{"formula": "B11 TiCu", "case": "(001)-plane biaxial strain: +1.5%", "xc": "PBEsol", "N(E) within ~0.2 eV of EF [states/eV per atom]": 0.606, "mean Fermi speed [10⁵ m/s]": 3.792, "E_strain [meV atom⁻¹]": 2.729, "mean in-plane stress (negative in compression) [GPa]": 2.714}
{"formula": "ordered Si0.5Ge0.5", "sg": "R-3m", "xc": "r²SCAN", "calculated minimum direct band gap [eV]": 0.837}
{"formula": "ZnMn2Se4", "sg": "Fd-3m", "case": "(001)-plane biaxial strain: -1.2%", "xc": "PBE", "net spin moment [μB/atom]": 1.1}
{"formula": "TiO2", "sg": "P6_222", "observed": "TiO2 (rutile, P42/mnm): highest zone-centre phonon = 826 cm⁻¹ (B2g, highest Raman-active mode)", "xc": "PBE", "remark": "without LO-TO splitting", "highest Γ-point phonon frequency [1/cm]": 953}
{"formula": "CoNiSi4", "sg": "P4/mmm", "case": "uniaxial strain ∥ [001]: +1.5%", "xc": "GFN1-xTB (tight binding)", "atomic volume [Å3/atom]": 14}
{"formula": "ScN", "sg": "Fm-3m", "case": "on the lattice of NbN", "xc": "PBEsol", "average distance from each atom to its closest neighbor [Å]": 2.189, "mean Sc-site bond distance (CN = 6) [Å]": 2.189}
{"formula": "Pt3CoSi4", "sg": "P2_1/m", "case": "(010)-plane biaxial strain: +2%", "xc": "PET-OMAD-S (machine-learned potential)", "E_strain [meV atom⁻¹]": 6.590, "mean in-plane stress (negative in compression) [GPa]": 3.720}
{"formula": "GdHgTl", "sg": "P63/mmc", "xc": "PBE", "volumetric mass density [g/cc]": 11.74, "average distance from each atom to its closest neighbor [Å]": 3.091, "unit-cell parameter a [Å]": 5.062, "c-axis lattice parameter [Å]": 7.171, "mean Tl-site bond distance (CN = 3) [Å]": 2.922}
{"formula": "CaPbTi2O6", "sg": "I4mm", "xc": "PBE", "enthalpy of formation [eV per atom]": -2.7}
{"formula": "Ca2Ta2O7", "sg": "Fd-3m", "xc": "RPBE", "calculated minimum direct band gap [eV]": 2.313}
{"formula": "CSi3", "sg": "P-4m2", "xc": "PET-OMat-S (machine-learned potential)", "atomic volume [Å3/atom]": 15}
{"formula": "Rh5Ga2As", "sg": "Pbam", "case": "(100)-plane biaxial strain: +1%", "xc": "PBEsol", "unit-cell parameter a [Å]": 5.321, "unit-cell parameter b [Å]": 10.23, "c-axis lattice parameter [Å]": 4.064, "volumetric mass density [g/cc]": 10.94, "average distance from each atom to its closest neighbor [Å]": 2.466, "shortest bond length from Ga to its first coordination sphere [Å]": 2.471}